| Compound | Space group | Theory | Result |
|---|---|---|---|
| ThVB4 | Cmmm | DFT (r2SCAN) | maximum spin moment within an atomic sphere 0.99 Bohr magnetons |
| VTlAsO₆ | C2 | DFT (r2SCAN) | maximum spin moment within an atomic sphere 0.74 Bohr magnetons |
| Ni₂SiP₄O₁₄ | C2/c | r²SCAN+U | maximum spin moment within an atomic sphere 1.73 Bohr magnetons; avg. spin splitting (VBM − 1 eV to VBM) 0.012 eV; avg. spin splitting (CBM to CBM + 1 eV) 0.005 eV; energy by which the best altermagnetic configuration is favored over the best non-altermagnetic one 0.0 meV per magnetic atom |
| TiRbPo₂ | C2/c | r²SCAN+rVV10 | maximum spin moment within an atomic sphere 0.97 Bohr magnetons |
| CoCO₃ | Cmcm | r²SCAN+U | maximum spin moment within an atomic sphere 2.64 Bohr magnetons; avg. spin splitting (VBM − 1 eV to VBM) 0.045 eV; avg. spin splitting (CBM to CBM + 1 eV) 0.012 eV; energy by which the best altermagnetic configuration is favored over the best non-altermagnetic one 3.3 meV per magnetic atom |
| AlAu₄Mn₂Mg | P4/mmm | DFT (r2SCAN) | maximum spin moment within an atomic sphere 4.19 Bohr magnetons |
| Pt₃Fe₂W | P4/mmm | DFT (r2SCAN) | maximum spin moment within an atomic sphere 3.30 Bohr magnetons |
| NiRbI₃ | P6₃/mmc | r²SCAN+U+rVV10 | maximum spin moment within an atomic sphere 1.53 Bohr magnetons; energy by which the best altermagnetic configuration is favored over the best non-altermagnetic one -5.6 meV per magnetic atom |